When Li replacing Cd (LiCd) in monoclinic CdSO4·H2O (P2_1/c) is calculated with hybrid DFT (HSE06) (remark: further charges may be stable), the charge-state transition level (0/-) referenced to the VBM is 0.67 eV and the charge-state transition level (0/-) under the CBM is 4.96 eV.